DFT results

With RPBE, we obtain for an isolated Ti adatom on O-terminated TiN(111) (a full O monolayer in place of the next N layer) (adsorbed without reacting with the surface) (remark: the same calculation in r2SCAN+rVV10 missed its lab check; an idealized termination) a binding energy against the free atom (positive if bound) of 5.13 eV.
With PBEsol, we obtain for a single Ni adatom on θ-TaN(0001), with a full layer of NH in the places of the next N (unreacted with the surface) (remark: the same calculation in r2SCAN+rVV10 missed its lab check; an idealized termination) a binding energy against the free atom (positive if bound) of 3.28 eV.
With PBEsol, we obtain for a single Mn adatom on α-cristobalite SiO2(101) with 4.9 single silanols per nm² (unreacted with the surface) (remark: the same calculation in r2SCAN+rVV10 missed its lab check) a binding energy against the free atom (positive if bound) of 0.48 eV.
With PBEsol, we obtain for a single Ir adatom on Si(100)-(2×1), with one OH and one H on each dimer, and every OH on the same side of the row (allowing chemical reaction with the surface) (remark: the same calculation in r2SCAN+rVV10 missed its lab check; an atom lies within the surface; it reacts with the surface, and a lower structure may well be missing) a binding energy against the free atom (positive if bound) of 7.28 eV.
Calculations on a single Au adatom on Ru(0001) (unreacted with the surface) with PBEsol (remark: the same calculation in r2SCAN+rVV10 missed its lab check) yield a binding energy against the free atom (positive if bound) of 3.68 eV.
With PBEsol, we obtain for a single Ni adatom on monolayer h-BN (adsorbed without reacting with the surface) (remark: the same calculation in r2SCAN+rVV10 missed its lab check) a binding energy against the free atom (positive if bound) of 1.53 eV.
With PBEsol, we obtain for a single Ti adatom on clean InP(110) (allowing chemical reaction with the surface) (remark: the same calculation in r2SCAN+rVV10 missed its lab check; it reacts with the surface, and a lower structure may well be missing) a binding energy against the free atom (positive if bound) of 4.95 eV.
Calculations on a single Pt adatom on bare MgO(100) (unreacted with the surface) with r2SCAN+rVV10 (remark: this method missed its lab check) yield a binding energy against the free atom (positive if bound) of 2.71 eV.